rev-vdW-DF2 gives RuO(OH) adsorbed on the Al/Ru termination of RuAl(110) a shortest bond from adsorbate Ru to surface Ru of 2.26 Å, a minimum bond length from adsorbed-species ruthenium to surface aluminum of 2.48 Å, a minimum bond length from adsorbed-species oxygen to surface aluminum of 1.84 Å, a minimum bond length from adsorbed-species oxygen to surface ruthenium of 2.02 Å, a longest Ru–O bond in the adsorbed species of 2.14 Å and an intramolecular O–H bond length of the adsorbed species of 0.97 Å.